Calculated properties

Crystal; Case; Theory; Remark; Infrared intensity I_⊥ (per cell, field perpendicular to the surface plane) [km/mol]
clean Si(111)-2×2 with adatoms; band of the antisymmetric deformation of SiH3 bonded to Si (2 modes per cell) at the reacting site after the step Si2H6(g) → Si2H5* + H* (at an adatom and the nearest rest atom (bare Si and bare Si)), 1.5 nm² cell; r2SCAN+rVV10; "not checked against measurements; this method's intensities are noisy on Si and Ge, and weak ones by twofold or more; the product may have lower forms"; 38
OH-terminated α-cristobalite SiO2(101) with 4.9 single Si-OH groups per nm²; band of the antisymmetric Si-O stretch of O bonded to two Si (one mode per cell) at the reacting site after the step O-H* + SiH2I2 → O-SiH2I* + HI, cell covering 1.6 square nanometres; rev-vdW-DF2; "not checked against measurements; the product may have lower forms"; 290